Simulation summary

Hg3CdTe4 [P-43m] by DFT-HSE06 → calculated lowest direct bandgap 0.300 eV
BaPbSe2 [P63/mmc] by MACE-MPA-0 (machine-learned potential) → bulk modulus B 41 GPa